Calculated properties

We ran CCSD(T)//ωB97X-D3(BJ) on gaseous HNO (name: nitroxyl) (remark: not checked against measurements) and found that its vertical IP is 10.44 eV, its adiabatic ionization potential is 10.15 eV, its adiabatic EA is 0.30 eV and its anion vertical electron detachment energy (VEDE) is 0.55 eV.

We ran ωB97M-V//ωB97X-D3(BJ) on gaseous HfF3 (name: hafnium trifluoride) (remark: not checked against measurements) and found that its vertical IP is 8.34 eV, its adiabatic ionization potential is 7.99 eV, its EA_vert is 1.23 eV, its adiabatic EA is 1.24 eV and its anion vertical electron detachment energy (VEDE) is 1.33 eV.

We ran PBE0-D3(BJ)//ωB97X-D3(BJ) on gaseous GeHMe3 (name: trimethylgermane) (remark: not checked against measurements) and found that its vertical IP is 10.17 eV and its adiabatic ionization potential is 9.17 eV.

When gaseous MoCp(CO)(NO) (name: carbonyl(cyclopentadienyl)(nitrosyl)molybdenum) is calculated with r²SCAN-D4//ωB97X-D3(BJ) (remark: not checked against measurements; the double hybrid and the other functionals disagree), the vertical IP is 7.18 eV and the adiabatic ionization potential is 7.03 eV.

When gaseous RuCl3Br (name: bromotrichlororuthenium) is calculated with CCSD(T)//ωB97X-D3(BJ) (remark: not checked against measurements; a ground state's spin is unsure), the vertical IP is 9.40 eV, the adiabatic ionization potential is 9.42 eV, the EA_vert is 2.94 eV and the adiabatic EA is 4.16 eV.

We ran PBE0-D3(BJ)//ωB97X-D3(BJ) on gaseous WCl5(SMe2) (name: pentachloro(dimethyl sulfide)tungsten) (remark: not checked against measurements) and found that its vertical IP is 8.06 eV, its adiabatic ionization potential is 7.88 eV, its EA_vert is 2.88 eV, its adiabatic EA is 3.13 eV and its anion vertical electron detachment energy (VEDE) is 3.36 eV.

We ran CCSD(T)//ωB97X-D3(BJ) on gaseous BCl(OH)2 (name: chlorodihydroxyborane) (remark: not checked against measurements) and found that its vertical IP is 12.15 eV and its adiabatic ionization potential is 11.46 eV.

We ran B2GP-PLYP-D3(BJ)//ωB97X-D3(BJ) on gaseous BOF2 (name: difluorooxoboron) (remark: not checked against measurements) and found that its vertical IP is 14.02 eV, its adiabatic ionization potential is 13.13 eV, its EA_vert is 3.14 eV, its adiabatic EA is 3.70 eV and its anion vertical electron detachment energy (VEDE) is 4.34 eV.

We ran PBE0-D3(BJ)//ωB97X-D3(BJ) on gaseous ZnMe(CH2SiMe3) (name: methyl(trimethylsilylmethyl)zinc) and found that its vertical IP is 8.67 eV.

We ran ωB97M-V//ωB97X-D3(BJ) on gaseous Hf(MeCp)2Me(OMe) (name: methoxo(methyl)bis(methylcyclopentadienyl)hafnium) (remark: not checked against measurements) and found that its vertical IP is 8.03 eV and its adiabatic ionization potential is 7.52 eV.

We ran B2GP-PLYP-D3(BJ)//ωB97X-D3(BJ) on gaseous ZrCl(OEt) (name: chloro(ethoxo)zirconium) (remark: not checked against measurements; a ground state's spin is unsure; not a one-electron transition, so may not be a spectrum's first strong band) and found that its vertical IP is 6.68 eV.

When gaseous AsOF2 (name: difluorooxoarsenic) is calculated with B2GP-PLYP-D3(BJ)//ωB97X-D3(BJ) (remark: not checked against measurements), the vertical IP is 12.09 eV, the adiabatic ionization potential is 10.71 eV, the EA_vert is 3.90 eV, the adiabatic EA is 4.25 eV and the anion vertical electron detachment energy (VEDE) is 4.53 eV.